Crystal & Symmetry & Case & Method & Remark & Result \\
\hline
CoPdNi2 & I-4m2 & - & GGA-PBEsol & - & magnetic moment 0.84 μB per atom \\
NiPS$_{4}$ & C2/m, monoclinic & - & optB88-vdW & - & density of states within about 0.4 eV of the Fermi energy 0.471 states/eV per atom; spin polarization near E$_{F}$ 16.35 %; maximum atom-resolved spin moment 0.272 Bohr magnetons \\
h-BN & P63/mmc & -2% biaxial strain in the (0001) plane & optB88-vdW & - & electron effective mass m* 0.52 mₑ \\
LiNaClBr & R3m, rhombohedral & (0001) biaxial strain, ε$_{∥}$ = +3%, ε$_{⊥}$ = 0 & r²SCAN & - & mean high-frequency relative permittivity 2.675 \\
CaTiO$_{3}$ & Amm2, orthorhombic & - & WC & doubtful: it includes the strain energy of another functional's geometry & ΔE relative to P4mm 4.69 meV/atom \\
Zn6Te5O & P31m & - & MACE-MPA-0 (machine-learned potential) & - & V/N 25.7 Å³/atom \\
CrF$_{3}$ & R$\bar{3}$c, rhombohedral & +3.6% equibiaxial strain in (0001) & r²SCAN & - & calculated energy band gap 2.15 eV \\
NiCu & P$\bar{6}$m2, hexagonal & - & GGA-PBEsol & - & cell length a 2.467 angstrom; length of lattice vector c 4.097 angstrom; calculated density 9.398 g cm⁻³; mean distance to the closest neighbouring atom 2.467 angstrom \\